Calculated properties

Q: What does r2SCAN give for interstitial titanium (Ti_i) in baddeleyite-type HfO2 (charge-state-specific ground-state geometry) (remark: the spin is unsure; not checked against measurements)?
A: The lowest of the three principal elastic dipole components, charge +2, Fermi level pinned to the VBM (positive = lattice dilation) is -1.3 eV, the elastic dipole P_mid (intermediate eigenvalue, positive for outward expansion of the crystal), charge +2, EF = VBM is 9.8 eV and the largest eigenvalue of the defect force-dipole tensor at charge +2, with the Fermi level at the valence band edge (positive when the defect expands the lattice) is 21.7 eV.

Q: What does HSE06 give for a pair made of a fluorine atom occupying a carbon lattice site and interstitial oxygen (F_C–O_i) in 4H-SiC (P63mc) (charge-state-specific ground-state geometry) (remark: not checked against measurements)?
A: The algebraically smallest eigenvalue of Pij, the elastic dipole tensor, in the 0 charge state (positive if the crystal expands) is 8.6 eV, the second-largest principal component of the elastic dipole tensor for charge state 0 (positive if the defect expands the lattice) is 14.2 eV and the maximum eigenvalue of the elastic dipole tensor Pij for q = 0 (positive = expansive) is 21.8 eV.

Q: What does DD-r²SCAN give for a pair made of a boron atom occupying an aluminum lattice site and a nitrogen monovacancy (B_Al–V_N) in AlN (charge-state-specific ground-state geometry) (remark: not checked against measurements)?
A: The lowest of the three principal elastic dipole components, charge +1, Fermi level pinned to the VBM (positive = lattice dilation) is -20.0 eV, the elastic dipole P_mid (intermediate eigenvalue, positive for outward expansion of the crystal), charge +1, EF = VBM is -13.1 eV and the largest eigenvalue of the defect force-dipole tensor at charge +1, with the Fermi level at the valence band edge (positive when the defect expands the lattice) is -1.9 eV.

Q: What does HSE06 give for Ga on Si's site next to Zn on Si's site in diamond cubic Si (Fd-3m) (in its lowest form at each charge)?
A: The lowest of the three principal elastic dipole components, charge -1, Fermi level pinned to the VBM (positive = lattice dilation) is -3.1 eV, the elastic dipole P_mid (intermediate eigenvalue, positive for outward expansion of the crystal), charge -1, EF = VBM is 9.2 eV and the largest eigenvalue of the defect force-dipole tensor at charge -1, with the Fermi level at the valence band edge (positive when the defect expands the lattice) is 9.2 eV.

Q: What does r2SCAN give for a chromium atom occupying a gallium lattice site (Cr_Ga) in GaN (charge-state-specific ground-state geometry) (remark: not checked against measurements)?
A: The lowest of the three principal elastic dipole components, charge +1, Fermi level pinned to the VBM (positive = lattice dilation) is -2.8 eV, the elastic dipole P_mid (intermediate eigenvalue, positive for outward expansion of the crystal), charge +1, EF = VBM is 0.9 eV and the largest eigenvalue of the defect force-dipole tensor at charge +1, with the Fermi level at the valence band edge (positive when the defect expands the lattice) is 0.9 eV.

Task: estimate the HSE06 result for interstitial iron (Fe_i) in alpha-quartz SiO2 (in the lowest-energy configuration along its migration path) (remark: the supercell may bias an open shell's anisotropy; not checked against measurements).
Answer: lowest of the three principal elastic dipole components, charge +1, Fermi level pinned to the VBM (positive = lattice dilation) 0.7 eV, elastic dipole P_mid (intermediate eigenvalue, positive for outward expansion of the crystal), charge +1, EF = VBM 1.2 eV and largest eigenvalue of the defect force-dipole tensor at charge +1, with the Fermi level at the valence band edge (positive when the defect expands the lattice) 5.3 eV

Task: estimate the r2SCAN result for interstitial potassium (K_i) in beta-Si3N4 (in the lowest-energy configuration along its migration path) (remark: not checked against measurements).
Answer: lowest of the three principal elastic dipole components, charge +1, Fermi level pinned to the VBM (positive = lattice dilation) -2.1 eV, elastic dipole P_mid (intermediate eigenvalue, positive for outward expansion of the crystal), charge +1, EF = VBM 14.1 eV and largest eigenvalue of the defect force-dipole tensor at charge +1, with the Fermi level at the valence band edge (positive when the defect expands the lattice) 14.1 eV

Q: What does DD-r²SCAN give for N on O's site next to a vacancy of O in theta-Al2O3 (C2/m) (in its lowest form at each charge) (remark: not checked against measurements)?
A: The lowest of the three principal elastic dipole components, charge -1, Fermi level pinned to the VBM (positive = lattice dilation) is -2.2 eV, the elastic dipole P_mid (intermediate eigenvalue, positive for outward expansion of the crystal), charge -1, EF = VBM is 2.4 eV and the largest eigenvalue of the defect force-dipole tensor at charge -1, with the Fermi level at the valence band edge (positive when the defect expands the lattice) is 5.4 eV.